1. Ir4Cd2B3 (Pmm2): r2SCAN+rVV10 density 14.54 g/cm3, cohesive energy 5.99 eV per atom, density of states at the Fermi level 0.234 per eV per atom
2. NiRhSn4 (P4/mmm): r2SCAN heat of formation -0.28 eV per atom
3. Ac2NiCu (110) (Fm-3m), without spin polarization: r2SCAN workfunction 2.65 eV
4. rock-salt ZrC (Fm-3m), (100) surface: r2SCAN+rVV10 workfunction 4.17 eV; vs lab value: ZrC (Fm-3m): work function = 3.8 eV
5. Ac2BiBr2 (R-3m): vdW-DF3-opt2 net magnetization 0.00 Bohr magnetons per atom
6. AgCuI2 (P4/nmm): r2SCAN+D4 heat of formation -0.21 eV per atom
7. ScBO3 (C2/c): G0W0 from r2SCAN min. E_g^dir (G0W0, r2SCAN start) 7.38 eV, lowest direct bandgap relative to the fundamental bandgap (one-shot GW from r2SCAN) 0.06 eV
8. Si(111) terminated with 2/3 H and 1/3 As: VASP (HSE06) ionization potential 5.20 eV, electron affinity (EA) 4.03 eV